formula & symmetry & case & functional & net magnetic moment [μB per atom] \\
\hline
TaMo$_{3}$S$_{5}$Se$_{3}$ & P3m1, no. 156 & +1% biaxial strain in the (0001) plane & r2SCAN+D3(BJ) & 0.1 \\
perovskite CaRuO$_{3}$ & - & -0.8% uniaxial strain along [100] & PBEsol & 0.2 \\